First-principles data

r2SCAN meta-GGA gives non-crystalline In2O3-Ga2O3 (34 mol% Ga2O3, balance In2O3) (remark: a learned potential made the glass) a DC dielectric constant of 14.8.

r2SCAN meta-GGA predicts that non-crystalline Si0.35Hf0.34La0.31O1.14N0.47 (remark: a learned potential made the glass) has a DC dielectric constant of 18.0.

r2SCAN meta-GGA predicts that non-crystalline SiO2-GeO2-Al2O3-La2O3 (molar ratio 54.4:34.4:7.8:3.3) (remark: a learned potential made the glass) has a DC dielectric constant of 6.23.

r2SCAN meta-GGA gives non-crystalline Si0.93Zr0.07O0.26N1.16 (remark: a learned potential made the glass) a DC dielectric constant of 8.67.

r2SCAN meta-GGA predicts that amorphous Zr64Al17Sr14La5 oxynitride with 38% N (remark: a learned potential made the glass) has a DC dielectric constant of 19.4.

r2SCAN meta-GGA predicts that non-crystalline HfO2-ZrO2-Al2O3-SiO2 (molar ratio 51.9:32.8:5.8:9.5) (remark: a learned potential made the glass) has a DC dielectric constant of 19.5.

r2SCAN meta-GGA gives non-crystalline As38Ge31Se31 (remark: a learned potential made the glass) a DC dielectric constant of 15.6.

r2SCAN meta-GGA predicts that non-crystalline GeO2-TiO2-HfO2-TeO2 (molar ratio 72:12:10:6) (remark: a learned potential made the glass) has a DC dielectric constant of 8.45.